Computed values

SiO2/Si3N4, added As atom (bonded to 1 N at 1.79 Å and 1 O at 1.83 Å with an angle of 101°; 0.1 Å into the amorphous Si3N4 from the interface) at a Si dangling bond (backed by two N and one O) with As in place of the Si (charge -1; spin moment 1 μB; 0.1 Å into the amorphous Si3N4 from the interface) in a stack / HSE06 hybrid DFT (remark: one small model of the interface) / IAO partial charge on As in the ground state 0.74 e